r²SCAN gives orthorhombic Ti₄Zn₂ON [No. 38] (superlattice period 1 + 1) an E_form of -1.34 eV atom⁻¹.
HSE predicts that BaLiCuO2 [P-4m2] (2 + 2 superlattice) has an E_form of -1.74 eV atom⁻¹.
PET-OMat-S (machine-learned potential) predicts that Ni2ZrTi [Pm] (3 + 3 superlattice) has an E_form of -0.41 eV atom⁻¹.
GGA-PBEsol gives tetragonal Co₄Ni₄N [No. 139] (superlattice period 1 + 1) an E_form of 0.02 eV atom⁻¹.
PET-OMat-S (machine-learned potential) gives hexagonal Ti₂Ir₂SiGe [No. 187] an E_form of -0.80 eV atom⁻¹.
optPBE-vdW predicts that trigonal PdAuNiSn₂ [No. 156] (remark: doubtful: it includes the strain energy of another functional's geometry) has an E_form of -0.20 eV atom⁻¹.
r²SCAN-L gives monoclinic TaNbB₃ [No. 12] (superlattice period 2 + 2) (remark: doubtful: it includes the strain energy of another functional's geometry) an E_form of -0.73 eV atom⁻¹.
HSE gives orthorhombic CuBSeS [No. 24] (superlattice period 1 + 1) an E_form of -0.34 eV atom⁻¹.
PET-MAD-S 1.6 (machine-learned potential) gives Mo4AlRuN2 [P-6m2] (2 + 2 superlattice) an E_form of -0.29 eV atom⁻¹.
GGA-PBEsol gives orthorhombic Cu₅Pt₅InPb [No. 47] (superlattice period 1 + 1) an E_form of -0.15 eV atom⁻¹.
r²SCAN+D3(BJ)-ATM predicts that tetragonal MgAlY₆C₂ [No. 123] (superlattice period 1 + 1) has an E_form of -0.46 eV atom⁻¹.
PBEsol+D3 gives antifluorite Mg₂C an E_form of 0.21 eV atom⁻¹.